{"compound": "WCrMnAl", "space_group": "F-43m", "method": "DFT (r2SCAN)", "450 nm reflectance [%]": 60, "550 nm reflectance [%]": 56, "633 nm reflectance [%]": 53, "650 nm reflectance [%]": 54}
{"compound": "UPtGe", "space_group": "Pnma", "method": "DFT (r2SCAN)", "single-crystal elastic constant C11 [GPa]": 133, "single-crystal elastic constant C12 [GPa]": 66.9, "single-crystal elastic constant C13 [GPa]": 91.6, "single-crystal elastic constant C22 [GPa]": 234, "single-crystal elastic constant C23 [GPa]": 117, "single-crystal elastic constant C33 [GPa]": 225}